crystal & system & functional & remark & result \\
\hline
an isolated pair of neutral Be and Y atoms & lowest electronic state found, head-on collision, by centre-of-mass energy & scalar-relativistic MP2 & not checked against measurements; less sure, as one determinant describes the pair poorly & distance of closest approach (at 3 eV) 1.773 Å; distance of closest approach (at 10 eV) 1.358 Å \\
isolated system of one neutral chlorine atom and one neutral cobalt atom & lowest electronic state found, head-on collision, by centre-of-mass energy & scalar-relativistic ωB97M-V & not checked against measurements & distance of closest approach (at 1000 eV) 0.4786 Å; distance of closest approach (at 3000 eV) 0.3215 Å \\
isolated system of one neutral silicon atom and one neutral indium atom & lowest electronic state found, head-on collision, by centre-of-mass energy & scalar-relativistic r2SCAN & not checked against measurements & distance of closest approach (at 1 eV) 1.903 Å; distance of closest approach (at 3 eV) 1.781 Å; distance of closest approach (at 10 eV) 1.561 Å; distance of closest approach (at 30 eV) 1.302 Å; distance of closest approach (at 100 eV) 1.018 Å; distance of closest approach (at 300 eV) 0.789 Å \\
isolated system of one neutral potassium atom and one neutral indium atom & lowest electronic state found, head-on collision, by centre-of-mass energy & scalar-relativistic LDA & not checked against measurements & distance of closest approach (at 1 eV) 2.306 Å; distance of closest approach (at 3 eV) 2.052 Å; distance of closest approach (at 10 eV) 1.721 Å; distance of closest approach (at 30 eV) 1.417 Å; distance of closest approach (at 100 eV) 1.094 Å; distance of closest approach (at 300 eV) 0.828 Å \\
an isolated pair of neutral P and Cl atoms & lowest electronic state found, head-on collision, by centre-of-mass energy & scalar-relativistic LDA & not checked against measurements & distance of closest approach (at 1000 eV) 0.4272 Å; distance of closest approach (at 3000 eV) 0.2627 Å \\
isolated system of one neutral fluorine atom and one neutral xenon atom & lowest electronic state found, head-on collision, by centre-of-mass energy & scalar-relativistic r2SCAN & not checked against measurements & distance of closest approach (at 1 eV) 1.801 Å; distance of closest approach (at 3 eV) 1.643 Å; distance of closest approach (at 10 eV) 1.417 Å; distance of closest approach (at 30 eV) 1.196 Å; distance of closest approach (at 100 eV) 0.955 Å; distance of closest approach (at 300 eV) 0.724 Å \\
isolated system of one neutral neon atom and one neutral arsenic atom & lowest electronic state found, head-on collision, by centre-of-mass energy & scalar-relativistic Hartree-Fock & not checked against measurements & distance of closest approach (at 1 eV) 2.277 Å; distance of closest approach (at 3 eV) 1.895 Å; distance of closest approach (at 10 eV) 1.405 Å; distance of closest approach (at 30 eV) 1.120 Å; distance of closest approach (at 100 eV) 0.871 Å; distance of closest approach (at 300 eV) 0.656 Å \\
isolated system of one neutral krypton atom and one neutral gold atom & lowest electronic state found, head-on collision, by centre-of-mass energy & scalar-relativistic MP2 & not checked against measurements & distance of closest approach (at 1 eV) 2.256 Å; distance of closest approach (at 3 eV) 2.002 Å; distance of closest approach (at 10 eV) 1.728 Å; distance of closest approach (at 30 eV) 1.474 Å; distance of closest approach (at 100 eV) 1.194 Å; distance of closest approach (at 300 eV) 0.953 Å \\
an isolated pair of neutral Sc and La atoms & lowest electronic state found, head-on collision, by centre-of-mass energy & scalar-relativistic LDA & not checked against measurements & distance of closest approach (at 1 eV) 1.866 Å; distance of closest approach (at 3 eV) 1.790 Å; distance of closest approach (at 10 eV) 1.624 Å; distance of closest approach (at 30 eV) 1.397 Å; distance of closest approach (at 100 eV) 1.113 Å; distance of closest approach (at 300 eV) 0.857 Å \\
an isolated pair of neutral Al and K atoms & lowest electronic state found, head-on collision, by centre-of-mass energy & scalar-relativistic r2SCAN & not checked against measurements & distance of closest approach (at 1000 eV) 0.4236 Å; distance of closest approach (at 3000 eV) 0.2593 Å \\
isolated system of one neutral hydrogen atom and one neutral helium atom & lowest electronic state found, head-on collision, by centre-of-mass energy & scalar-relativistic Hartree-Fock & not checked against measurements & distance of closest approach (at 1 eV) 1.285 Å; distance of closest approach (at 3 eV) 0.886 Å; distance of closest approach (at 10 eV) 0.481 Å; distance of closest approach (at 30 eV) 0.2844 Å; distance of closest approach (at 100 eV) 0.1502 Å; distance of closest approach (at 300 eV) 0.0712 Å \\
isolated system of one neutral carbon atom and one neutral iridium atom & lowest electronic state found, head-on collision, by centre-of-mass energy & scalar-relativistic LDA & not checked against measurements; lacks spin-orbit coupling, which matters here & distance of closest approach (at 1 eV) 1.227 Å; distance of closest approach (at 3 eV) 1.201 Å; distance of closest approach (at 10 eV) 1.131 Å; distance of closest approach (at 30 eV) 1.011 Å; distance of closest approach (at 100 eV) 0.830 Å \\
an isolated pair of neutral Ga and Hf atoms & lowest electronic state found, head-on collision, by centre-of-mass energy & scalar-relativistic ωB97M-V & not checked against measurements; lacks spin-orbit coupling, which matters here & distance of closest approach (at 1 eV) 2.033 Å; distance of closest approach (at 3 eV) 1.894 Å; distance of closest approach (at 10 eV) 1.649 Å; distance of closest approach (at 30 eV) 1.392 Å; distance of closest approach (at 100 eV) 1.114 Å \\
an isolated pair of neutral Y and La atoms & lowest electronic state found, head-on collision, by centre-of-mass energy & scalar-relativistic r2SCAN & not checked against measurements & distance of closest approach (at 300 eV) 0.969 Å; distance of closest approach (at 1000 eV) 0.704 Å; distance of closest approach (at 3000 eV) 0.504 Å \\
isolated system of one neutral hafnium atom and one neutral gold atom & lowest electronic state found, head-on collision, by centre-of-mass energy & scalar-relativistic LDA & not checked against measurements & distance of closest approach (at 300 eV) 0.996 Å; distance of closest approach (at 1000 eV) 0.766 Å; distance of closest approach (at 3000 eV) 0.582 Å \\
isolated system of one neutral manganese atom and one neutral gallium atom & lowest electronic state found, head-on collision, by centre-of-mass energy & scalar-relativistic Hartree-Fock & not checked against measurements & distance of closest approach (at 3 eV) 1.943 Å; distance of closest approach (at 10 eV) 1.592 Å; distance of closest approach (at 30 eV) 1.295 Å; distance of closest approach (at 100 eV) 1.007 Å; distance of closest approach (at 300 eV) 0.758 Å; distance of closest approach (at 1000 eV) 0.533 Å \\
isolated system of one neutral cobalt atom and one neutral bismuth atom & lowest electronic state found, head-on collision, by centre-of-mass energy & scalar-relativistic r2SCAN & not checked against measurements & distance of closest approach (at 1000 eV) 0.667 Å; distance of closest approach (at 3000 eV) 0.4888 Å \\
isolated system of one neutral boron atom and one neutral tin atom & lowest electronic state found, head-on collision, by centre-of-mass energy & scalar-relativistic CCSD(T) & not checked against measurements & distance of closest approach (at 1000 eV) 0.399 Å; distance of closest approach (at 3000 eV) 0.2528 Å \\
isolated system of one neutral lithium atom and one neutral titanium atom & lowest electronic state found, head-on collision, by centre-of-mass energy & scalar-relativistic CCSD(T) & not checked against measurements & distance of closest approach (at 1000 eV) 0.2536 Å; distance of closest approach (at 3000 eV) 0.1385 Å \\
isolated system of one neutral cobalt atom and one neutral osmium atom & lowest electronic state found, head-on collision, by centre-of-mass energy & scalar-relativistic CCSD(T) & not checked against measurements; lacks spin-orbit coupling, which matters here & distance of closest approach (at 10 eV) 1.479 Å; distance of closest approach (at 30 eV) 1.283 Å; distance of closest approach (at 100 eV) 1.060 Å \\
isolated system of one neutral beryllium atom and one neutral phosphorus atom & lowest electronic state found, head-on collision, by centre-of-mass energy & scalar-relativistic r2SCAN & not checked against measurements & distance of closest approach (at 1 eV) 1.494 Å; distance of closest approach (at 3 eV) 1.398 Å; distance of closest approach (at 10 eV) 1.188 Å; distance of closest approach (at 30 eV) 0.919 Å; distance of closest approach (at 100 eV) 0.626 Å; distance of closest approach (at 300 eV) 0.4288 Å \\
isolated system of one neutral beryllium atom and one neutral cesium atom & lowest electronic state found, head-on collision, by centre-of-mass energy & scalar-relativistic Hartree-Fock & not checked against measurements & distance of closest approach (at 1000 eV) 0.3851 Å; distance of closest approach (at 3000 eV) 0.2382 Å \\
isolated system of one neutral calcium atom and one neutral copper atom & lowest electronic state found, head-on collision, by centre-of-mass energy & scalar-relativistic CCSD(T) & not checked against measurements & distance of closest approach (at 1000 eV) 0.512 Å; distance of closest approach (at 3000 eV) 0.3437 Å \\
an isolated pair of neutral Ag and Tl atoms & lowest electronic state found, head-on collision, by centre-of-mass energy & scalar-relativistic MP2 & not checked against measurements & distance of closest approach (at 300 eV) 1.016 Å \\